Computed values

Au2Pd6Zr(100) slab in C2/m, d_slab = 4.2 Å by BLYP → workfunction 4.64 eV
ZnV4C2S in P-6m2, neutral C-on-S antisite (C(S)), 32-atom cell, chemical potentials of the pure elements by DFT-PBEsol → energy of formation 1.44 eV
Sc2LaNO2(11-20) slab in P-3m1, d_slab = 9.7 Å by DFT-r2SCAN → surface energy γ 1.96 J m-2
InAu4Sb3 in Cm by TM (remark: doubtful: it includes the strain energy of another functional's geometry) → excess enthalpy over a mechanical mixture of P21/m AuSb and P21/m AuIn 11.74 meV atom⁻¹
AuRuIr2Ca2 in C2/m by vdW-DF3-opt2 → density of states N(E) averaged over approximately E_F ± 0.4 eV 0.861 states/eV per atom
CrLiSe2 in P-3m1 by r²SCAN+rVV10 → max. atomic spin moment m_s 3.043 μB
Sr2MnRh4Sb3 in P-4m2, Bi substituting for Sb (4-fold site), 16.7% Bi by DFT-r2SCAN (remark: not the ground state) → density of states N(E) averaged over approximately E_F ± 0.4 eV 0.607 states/eV per atom, spin polarisation of the electronic states near the Fermi level -5.06 %, net spin magnetic moment per cell 8.301 μB, max. atomic spin moment m_s 4.228 μB
Ti2Sn in P63/mmc, Ta substituting for Ti (11-fold site), 1 in 24 by DFT-PBEsol → density of states N(E) averaged over approximately E_F ± 0.4 eV 0.929 states/eV per atom